Calculated properties

- tetragonal HfWAl6 (P4/mmm, tetragonal): r²SCAN interband ε2 (3 eV) 26, interband ε2 (5 eV) 13
- tetragonal La2TaPt3Si4 (P-4m2, tetragonal): r²SCAN interband ε2 (0.5 eV) 21, interband ε2 (0.75 eV) 27, interband ε2 (1 eV) 32, interband ε2 (1.25 eV) 20, interband ε2 (1.5 eV) 27, interband ε2 (2 eV) 20
- tetragonal Mn3Co4As (I4/mmm, tetragonal): r²SCAN interband ε2 (3 eV) 27, interband ε2 (5 eV) 8.0
- ScPd6Ag (P4/mmm): r²SCAN interband ε2 (0.5 eV) 91, interband ε2 (0.75 eV) 45, interband ε2 (1 eV) 27, interband ε2 (1.25 eV) 22, interband ε2 (1.5 eV) 18, interband ε2 (2 eV) 18
- orthorhombic Ca3Ru2Zn9 (Immm, orthorhombic): r²SCAN interband ε2 (0.5 eV) 88, interband ε2 (0.75 eV) 64, interband ε2 (1 eV) 45, interband ε2 (1.25 eV) 33, interband ε2 (1.5 eV) 23, interband ε2 (2 eV) 17
- tetragonal MgHfCo2 (P4/mmm, tetragonal): r²SCAN interband ε2 (0.5 eV) 46, interband ε2 (0.75 eV) 41, interband ε2 (1 eV) 38, interband ε2 (1.25 eV) 32, interband ε2 (1.5 eV) 27, interband ε2 (2 eV) 21
- Ba2NiSi3 (P-62m): r²SCAN interband ε2 (3 eV) 11, interband ε2 (5 eV) 7.9
- cubic NiPdAuZn (F-43m, cubic): r²SCAN interband ε2 (3 eV) 11, interband ε2 (5 eV) 5.7